Calculated properties

At the rev-vdW-DF2 on r²SCAN+rVV10 geometries level, Al single atom on pristine 1H-phase MoTe2 monolayer, free-standing (remark: the same calculation in r2SCAN+rVV10 missed its lab check) shows a binding energy at the most stable site, relative to the free atom (positive = bound) of 1.57 eV and a saddle-point energy for permeation relative to the free atom of 0.27 eV.
At the HSE06+rVV10 on r²SCAN+rVV10 geometries level, one Ni atom on free-standing pristine monolayer h-BN, at 2% biaxial tension (remark: the same calculation in r2SCAN+rVV10 missed its lab check) shows a binding energy at the most stable site, relative to the free atom (positive = bound) of 0.33 eV and a saddle-point energy for permeation relative to the free atom of 4.89 eV.